DFT results

Task: estimate the r2SCAN meta-GGA result for Ti$_2$Pd$_2$Pt (110) [Cmcm, no. 63].
Answer: work function Φ 3.89 eV